## columbite-type nickel(II) niobate, neutral vacant O site (Va_O)
r2SCAN+U results
vacancy-induced change in total magnetic moment: -2 Bohr magnetons

## NaSr4SnSe2S2 (P2/c), neutral vacant S site (Va_S)
r2SCAN results
vacancy-induced change in total magnetic moment: 0.00 Bohr magnetons

## Ba4CuAsS3 (P63/mmc), neutral As vacancy
r2SCAN results
vacancy-induced change in total magnetic moment: 0.00 Bohr magnetons

## Zn2SiS4 (C2), neutral vacant Zn site (Va_Zn)
r2SCAN results
vacancy-induced change in total magnetic moment: 0.00 Bohr magnetons

## Ag3VSe4 (silver vanadium selenide) (P-43m), neutral vacant Ag site (Va_Ag)
r2SCAN results
vacancy-induced change in total magnetic moment: 0.00 Bohr magnetons

## intermetallic NbPtAl (Cmcm), neutral vacant Pt site (Va_Pt)
r2SCAN results
vacancy-induced change in total magnetic moment: 0.00 Bohr magnetons

## Sr2TaN3 (C2/c), neutral N vacancy
r2SCAN results
vacancy-induced change in total magnetic moment: 1 Bohr magnetons

## Ba2HfS4 (I4/mmm), neutral S vacancy
r2SCAN+rVV10 results
vacancy-induced change in total magnetic moment: 0.00 Bohr magnetons

## intermetallic Ir15Ga16 (R-3m), neutral vacant Ir site (Va_Ir)
r2SCAN results
vacancy-induced change in total magnetic moment: 0.00 Bohr magnetons

## intermetallic Ca2Mg9Rh4 (I4/mmm), neutral vacant Rh site (Va_Rh)
r2SCAN results
vacancy-induced change in total magnetic moment: 0.00 Bohr magnetons

## HfZrC (hafnium zirconium carbide) (F-43m), neutral vacant C site (Va_C)
r2SCAN results
vacancy-induced change in total magnetic moment: 0.00 Bohr magnetons

## Be2FeAl3O8 (P21/m), neutral O vacancy
r2SCAN+U results
vacancy-induced change in total magnetic moment: 0.00 Bohr magnetons